First-principles data

crystal	space group	system	functional	remark	result
Sn(NMe2)4 adsorbed on fluorinated wurtzite ZnO(10-10), with 11.9 F per nm²	-	adsorbed as the whole molecule, 0.75 per square nanometre	r2SCAN+rVV10	the surface is metastable, as it has a lower form; a bond of the surface opens	shortest bond from adsorbate Sn to surface F 2.27 Å; shortest bond from adsorbate N to surface Zn 1.96 Å; largest change in Sn-N bond length on adsorption 0.167 Å; largest change in C-N bond length on adsorption 0.035 Å; largest change in C-H bond length on adsorption -0.011 Å
wurtzite-structure AlN with 33.3% of its cation sites occupied by In	-	(0001) epitaxial film, biaxial strain of +1%, alloy modelled by one Al₃₂In₁₆N₄₈ SQS, spatially uniform P reversal passing through hexagonal BN-like layers	r²SCAN	the same calculation in r2SCAN+rVV10 missed its lab check; real films switch at far lower fields	intrinsic coercive field from the path's steepest slope (forward) 37.0 MV/cm; intrinsic coercive field from the path's steepest slope (backward) 37.5 MV/cm
one added water molecule (whole or as two hydroxyls) in amorphous In-Ga oxide (In:Ga = 1:1)	-	-	HSE	a learned potential made the glass; not checked against measurements, and a related check on crystals missed	standard deviation over sites beside voids of the energy as two hydroxyls less that as the whole molecule 0.21 eV
In-Ga-Zn oxide (amorphous, 1:1:2 metal atomic ratio)	-	H atom (neighbours In at 1.72 Å (which has 4 O); nearest O at 2.52 and 2.66 Å) at an O vacancy holding one H (charge +1; as H on metal; the missing O was bonded to 2 In and 2 Zn; nearest metals In at 1.9 Å, Zn at 2.5 Å, In at 2.6 Å, Zn at 3.0 Å and Zn at 3.4 Å)	r²SCAN	such values missed their lab check, which had only other elements; a learned potential made the glass	quadrupole coupling C_Q of ²H 0.060 MHz; field-gradient asymmetry η 0.07
Sc3Ni2Si3	Cmcm	r2SCAN structure, axes a < b < c	LAK	-	product ρλ of resistivity and mean free path (constant mean free path, along a) 23.4 ×10⁻¹⁶ Ω m²; product ρλ of resistivity and mean free path (constant mean free path, along b) 24.7 ×10⁻¹⁶ Ω m²; product ρλ of resistivity and mean free path (constant mean free path, along c) 41.1 ×10⁻¹⁶ Ω m²; product ρλ of resistivity and mean free path (constant mean free path, from the conductivity's mean over directions) 27.9 ×10⁻¹⁶ Ω m²
monoclinic hafnia	-	point defect Hfᵢ, M_tot = 1 μ_B at q = +1, M_tot = 0 μ_B at q = 0, metastable state at q = 0	HSE	such energies were too low in their lab check	vertical emission energy if radiative (electron capture at charge +1) 0.20 eV; vertical photoionization energy (electron release from charge 0) 1.60 eV
CH₃C(N)NC(CH₂)O adsorbate on Cu(111)	-	-	rev-vdW-DF2	this method missed its lab check	formation energy (against CH4(g), H2O(g), NH3(g) and H2(g)) 5.98 eV
Ta_Mo–H_ad complex in free-standing monolayer 2H-MoTe₂	-	-	rev-vdW-DF2	-	most stable charge with Fermi level in mid gap 0.00 e
SiOCH model surface of methylated a-SiO₂ (2.8 Si-CH₃/nm², 1.4 OH/nm²)	-	reaction Ru(C6H6)(chd) → Ru(C6H6)* + chd (with further changes of bonds; Ru(C6H6)(chd) = (benzene)(1,3-cyclohexadiene)ruthenium), simulation cell cross-section 1.45 nm²	r2SCAN+rVV10	this method missed its lab check on barriers; a lower path may exist; one patch of a glass that a learned potential made; other bonds change too; the slab may have a lower form	activation barrier (from the adsorbed state) 2.13 eV; transition-state energy (relative to the separated reactants) 1.30 eV
unsupported 6-cation-layer Hf₀.₅Zr₀.₅O₂ (010) slab cleaved from the antipolar Pbca phase	-	layered order with alternate Hf and Zr planes, 10.0 × 5.2 × 5.1 Å reference cell for indices, +3% biaxial lattice strain, no surface passivation	r2SCAN+rVV10	not checked against measurements; it may have no barrier to the lower form; only metastable	polar displacement of the cations relative to the anions in the film's middle (in-plane magnitude) 0.033 Å; polar displacement of the cations relative to the anions in the film's middle (out-of-plane magnitude) 0.004 Å
formation of neutral [Al(C₆H₅O₇)(H₂O)₃] and H⁺ from the [Al(C₆H₆O₇)(H₂O)₃]⁺ cation in water	-	ligand, in any protonation state: citrate	ωB97M-V/SMD//B3LYP-D4 with no outer waters and a literature proton hydration energy	this method missed its lab check; the method's mean absolute error on like measurements is 4.1 log units	pKa at 25 °C -1.9; standard Gibbs energy of reaction at 25 °C -10.6 kJ/mol
CH₃CH₂NHCH₃* → CH₃CHNHCH₃* + H* on Rh(111)	-	-	r2SCAN+rVV10//rev-vdW-DF2	not checked against measurements; the slab's lower magnetic state isn't used	reaction energy (each species adsorbed separately) -0.29 eV
amorphous InGaZnO4 of low density (4.75 g/cm³)	-	O atom (bonded to 2 In and 1 Zn; 3.77 Å from the defect) at an O vacancy (charge +2; the missing O was bonded to 1 In, 1 Ga and 1 Zn; nearest metals Ga at 2.1 Å, In at 2.5 Å, Zn at 2.5 Å, In at 3.3 Å and Ga at 3.4 Å)	r²SCAN	such values missed their lab check; a learned potential made the glass	quadrupole coupling C_Q of ¹⁷O 4.73 MHz; field-gradient asymmetry η 0.35
the gas-phase dissociative ionization e⁻ + SbH2(SMe) → SbH2⁺ + SMe + 2 e⁻	-	-	r2SCAN-D4//ωB97X-D3(BJ)	not checked against measurements	thermochemical threshold energy at 0 K 11.15 eV
CH₃NC* → CH₂NC* + H* on Ru(0001)	-	-	optB88-vdW//rev-vdW-DF2	the same calculation in rev-vdW-DF2 missed its lab check	activation barrier from the adsorbed reactant 0.83 eV
In-Ga-Zn oxide (amorphous, 3:1:1 metal atomic ratio)	-	In atom (with a share of the trapped electrons; neighbours O at 2.14, 2.21 and 2.26 Å; nearest metal Ga at 3.13 Å; 1.3 Å from the defect) at an O vacancy (charge 0; the missing O was bonded to 2 In and 1 Zn; nearest metals In at 1.3 Å, In at 2.2 Å, Zn at 2.8 Å, Ga at 3.2 Å and In at 3.5 Å)	LAK ΔSCF on r2SCAN geometries	not checked against measurements; a learned potential made the glass; includes a lasting rearrangement of the glass	core-level In 3d binding-energy shift (relative to its element's mean in the defect-free film) -0.18 eV
H-covered Si(001)-2×1	-	reaction SnCl4(g) + H* → SnCl3* + HCl(g) (exchange with a surface group; the two bonds swap partners) at a surface Ge atom next to Si, 2.36 nm² cell	r2SCAN+rVV10	not checked against measurements; a lower path may exist	activation barrier (from the adsorbed state) 1.24 eV; transition-state energy (relative to the separated reactants) 0.87 eV; reverse barrier (from the adsorbed products) 1.64 eV; overall barrier (largest rise from any state to a later one, desorption included) 1.24 eV
amorphous SiCN:H with a hydrogen content of 21 at.% (simulation cell Si₄₆N₃₂C₂₆H₂₈)	-	one Kr atom, at the bottleneck of one simulation cell, in a ring of 11 Si, 5 C and 6 N atoms, centered 1.73 Å from the nearest atom of the unperturbed glass, shortest contact Kr–H 2.34 Å	transition-state theory on r2SCAN+rVV10	not checked against measurements; the glass is a bond-switching model; uncertain by an order of magnitude or more; a real film may be far more permeable	log10 of the permeability in mol/(m s Pa) (that cell's, dilute gas, 25 °C) -33.6; log10 of the permeability in mol/(m s Pa) (that cell's, dilute gas, 200 °C) -26.4; log10 of the permeability in mol/(m s Pa) (that cell's, dilute gas, 400 °C) -22.7
gas-phase reaction Cr(PF3)6 → Cr(PF3)5 + PF3	-	-	a collision-limit estimate on ωB97M-V//PBE0-D3(BJ)	not checked against measurements	log10 of an upper bound on the high-pressure rate constant in s⁻¹ (200 °C) 0.9; log10 of an upper bound on the high-pressure rate constant in s⁻¹ (300 °C) 4.6; log10 of an upper bound on the high-pressure rate constant in s⁻¹ (400 °C) 7.1
near-interface Ge dangling bond backed by three Ge, GeO₂ on Ge(001)	-	1.5 Å into the Ge from interface 2, total charge +1, reaction: Ge-H + H on an anion → bare Ge + H2	HISS	one path at one site in one model; the reactants have a lower arrangement; not checked against measurements	forward barrier 0.96 eV
CoSi₂ (cobalt disilicide)	Fm3̄m	randomly located silicon vacancy defects (V_Si), c = 2.9/100 per lattice site, or 4% relative to Si sites only	GGA-PBEsol	-	shortest distance from Co to the nearest Co 3.19 Å; shortest distance from Co to the nearest Si 2.24 Å; shortest distance from Si to the nearest Si 2.51 Å
wurtzite-structure AlN containing 8.33 at.% boron and 8.33 at.% gadolinium relative to total cations	-	0 GPa, Al₄₀B₄Gd₄N₄₈ quasirandom supercell, single configuration	HSE	-	longitudinal sound speed along c at open circuit 9.48 km/s
clean TiN(100)	-	C atom (bonded to O, and to Ti of the surface) of intact adsorbed CO, θ = 0.86 nm⁻²	RPBE ΔSCF on r2SCAN+rVV10 geometries	its lab check passed, but had no case like this	core-level C 1s binding energy (from the Fermi level, calibrated to one measured line) 285.51 eV
gas-phase dissociation NEtMe2 → CH3N(CH2)CH2CH3 + H	-	parent molecule: ethyldimethylamine	ωB97M-V//ωB97X-D3(BJ)	not checked against measurements	bond dissociation energy at 0 K 3.87 eV